formula; space group; case; theory; remark; result
m-ZrO2(-111) fluorinated to 18.0 F per nm²; -; ligand transfer F* + NbCl5 → Cl* + NbFCl4, which hands Cl to a top Zr atom (originally bonded to 5 F and 3 O), 1.33 nm² cell; transition-state theory on r2SCAN+rVV10; "this method missed its lab check on barriers; a higher saddle may lie on the way; the products lie above the transition state; the starting site has a lower form; the surface is metastable, as it has a lower form"; "log10 of the rate per empty site in s⁻¹ for gas-phase reactant at 1 Torr crossing the barrier at 150 °C 2.2; log10 of the rate per empty site in s⁻¹ for gas-phase reactant at 1 Torr crossing the barrier at 250 °C 1.7; log10 of the rate per empty site in s⁻¹ for gas-phase reactant at 1 Torr crossing the barrier at 350 °C 1.4; log10 of the surface reaction rate constant in s⁻¹ at 150 °C, from the adsorbed state 5.8; log10 of the surface reaction rate constant in s⁻¹ at 250 °C, from the adsorbed state 7.0; log10 of the surface reaction rate constant in s⁻¹ at 350 °C, from the adsorbed state 7.8"
an O vacancy with added 2 F near the interface of amorphous HfO2 on amorphous SiO2; -; 5.5 Å into the amorphous HfO2 from interface 1; r²SCAN; "one site in one model; not checked against measurements"; "total energy gain from adding 2 free F atoms, charge state 0 throughout 12.82 eV; −ΔE for the capture of 2 free F atoms, EF at the CBM of a-HfO2 12.82 eV"
baddeleyite-type hafnium oxide; -; Ca–S complex (Ca_Hf–S_O), in its lowest form at each charge; DD-r2SCAN; not checked against measurements; "relaxation volume for q = +2, EF at the VBM 15.7 Å³; ΔV_rel (q = +2, EF = EC) 18.2 Å³; ∂E^f/∂ε_biax, (001) plane, tensile ε > 0, q = +2, EF = VBM -354 meV/%; dE^f/dε under [100] uniaxial tension, charge state +2, EF = EV -118 meV/%"
reaction Hf(HN(CH3)2)Cp(NH)* → HfCp(NH)* + HN(CH3)2* on Hf/N-terminated HfN(100); -; -; harmonic transition-state theory on rev-vdW-DF2; this method missed its lab check on barriers; "log₁₀ of the forward rate constant kf (s⁻¹) at 200 °C 11.0; log₁₀ of the forward rate constant kf (s⁻¹) at 300 °C 11.3; log₁₀ of the forward rate constant kf (s⁻¹) at 400 °C 11.5; log10 of the site-normalized backward rate constant in s⁻¹ at unit coverages, 300 °C 5.0"
hydrogen interstitial defect in amorphous In-Sn-Zn oxide of metal composition In:Sn:Zn = 1:1:1; -; 150-atom sample no. 6; HSE06 (relaxed in HSE06); "a learned potential made the glass; the activation energy is too high, to judge by measurements on In-Ga-Zn oxides"; effective long-range hopping barrier with the deepest site as energy zero, charge +1 1.49 eV
Mg_Ru in a-Ru50Zr50; -; mean over sites; RPBE on r2SCAN geometries; "not checked against measurements; a learned potential made the glass; some hops differ from the host atom's; sites were chosen for an easy hop of the host's atom"; vacancy binding energy, Eb, with a neighbouring Ru vacancy (positive if attractive) -0.10 eV
ordered Hf0.5Zr0.5O2; Pc, #7; Sr at the Hf position (Sr_Hf), polar orthorhombic phase, Hf and Zr in alternate (001) planes, charge 0, atom: Hf with 8 O at 1.99 to 2.58 Å, 3.7 Å from the defect; HSE06 ΔSCF on r2SCAN geometries; "such values missed their lab check, which had only other elements; the frozen core may make Hf's shifts 10 to 20% too large"; ΔBE(Hf 4f) vs. defect-free bulk 0.17 eV
6-layer MoS2 stacked AbA BcB CaC BcB CaC BcB from bottom to top; -; sites lettered from the bottom, anions in capitals; rev-vdW-DF2; not checked against measurements; "site-averaged electrostatic potential difference φ_2 − φ_1 (layers indexed bottom to top) -53.1 mV; site-averaged electrostatic potential difference φ_3 − φ_2 (layers indexed bottom to top) -61.6 mV; site-averaged electrostatic potential difference φ_4 − φ_3 (layers indexed bottom to top) 60.5 mV; site-averaged electrostatic potential difference φ_5 − φ_4 (layers indexed bottom to top) -60.6 mV; site-averaged electrostatic potential difference φ_6 − φ_5 (layers indexed bottom to top) 51.4 mV"
vitreous Hf2Si2O5N2; -; reaction Si-O + NH3 → Si-NH2 + H-O of one molecule with one Si-O bond, at one 1.59 Å bond picked for a low transition state, with the attacked Si bonded to 3 O and 1 N, and the leaving O to 1 Si and 1 Hf at an angle of 132° to the bond; PBE0-D3(BJ) on r2SCAN+rVV10 geometries; "not checked against measurements; a learned potential made the glass; other bonds change too; the search is unsure in glasses with a metal"; energy of the molecular precursor state relative to the gas-phase molecule plus the empty glass -1.45 eV
C–C bond cleavage in C2* to give 2 C* on Rh(100); -; -; rev-vdW-DF2; this method missed its lab check; forward activation barrier from the adsorbed reactant 0.79 eV
In-Ga-Zn oxide (amorphous, 3:2:1 metal atomic ratio); -; "O atom (bonded to 4 In; 3.80 Å from the defect) at an O vacancy holding one H (charge -1; as H on metal; the missing O was bonded to 4 In; nearest metals In at 1.9 Å, In at 2.1 Å, In at 2.4 Å, In at 2.9 Å and Ga at 3.5 Å)"; HSE06 on r2SCAN geometries; "such values missed their lab check; a learned potential made the glass; it may ionize in a larger cell; metals trap two of the electrons, and in HSE06 such forms are almost never as stable as charge +1"; C_Q(¹⁷O) 3.50 MHz
rhombohedral barium titanate; -; Au at the Ba position (Au_Ba); r2SCAN with HSE06 band edges; "such peaks were too low in GaN; this method missed its lab check on levels"; luminescence band maximum for radiative capture of a hole by the defect with charge 0 1.02 eV
β-Ga2O3 (010) surface without adsorbates; -; "surface Ga atom (bonded to 3 O, and to I of the adsorbate; 0.2 Å above the adsorbate-free surface's top heavy atom) beside reacted SiH2I2 (split into SiH2 (on O) and 2 × I (on Ga)), coverage 0.73 per nm²"; r2SCAN+rVV10; "the surface is metastable, as it has a lower form; other products may be lower"; "Ga-O bond length (min) 1.77 angstrom; maximum bond distance r_max(Ga–O) 1.98 angstrom; d(Ga–I_ads) 2.54 angstrom"
fcc Cu Σ27(115)[1-10] symmetric tilt grain boundary with a solute P atom; -; one solute atom per 1.00 nm²; r²SCAN; only its sign was checked against measurements; "free-surface minus interface segregation energy per solute atom (Rice-Wang, negative = embrittling), with the solute at its as-cleaved surface site -0.69 eV; ΔW_sep per unit area, no solute redistribution after cleavage -0.11 J m⁻²"
Mg adatom on a free-standing 1H-MoTe2 monolayer with a V_Te2 column vacancy (top and bottom Te of the same column missing); -; -; RPBE on r2SCAN+rVV10 geometries; "the same calculation in r2SCAN+rVV10 missed its lab check; at its deepest site the atom has taken the place of one Mo, which it pushed off"; "Eb at the lowest-energy site, relative to the free atom (positive = bound) 0.57 eV; energy at the most stable site relative to an adatom on the pristine sheet -0.56 eV"
bare TiN(100); -; ordered monolayer of the carboxylic acid C12H22O2 (R-COOH → RCOO* + ½ H2, R = undec-10-enyl); BEEF-vdW on rev-vdW-DF2 geometries; "not checked against measurements; a small difference, which magnifies errors"; "reaction energy per additional molecule as coverage goes from 3.20 to 3.74 nm⁻² (negative if favourable) -3.5 eV; reaction energy per additional molecule as coverage goes from 3.74 to 4.48 nm⁻² (negative if favourable) -2.7 eV"